formula; symmetry; system; theory; result
β-vanadium pentoxide; P21/m; Ni at the vanadium position (Ni_V) (4-fold site), 1/8 substitution; PBEsol+SOC; "net spin moment of the cell 0.999 μB; largest spin moment on one atom 0.596 μB; largest orbital moment on one atom, in size 0.005 μB"
CdSnSTe; Pmmn; -; MACE-MPA-0 (machine-learned potential); volume 26.9 Å³/atom